cubic ScAl₃ (No. 221), on the lattice of ScPt3; WC; electronic density of states near the Fermi level (within about 0.2 eV) 0.277 states/eV per atom; average Fermi velocity 8.286 10⁵ m/s